We ran r²SCAN on a Ga(Sn) center in zinc tin oxide (Zn2SnO4) (#91) and found that its distance between Ga and its nearest neighbor O in the +1 charge state is 1.92 Å, its displacement of Ga from the lattice site in charge state +1 is 0.31 Å, its distance between Ga and its nearest neighbor O in the 0 charge state is 1.97 Å, its displacement of Ga from the lattice site in charge state 0 is 0.03 Å, its distance between Ga and its nearest neighbor O in the -1 charge state is 1.96 Å and its displacement of Ga from the lattice site in charge state -1 is 0.01 Å.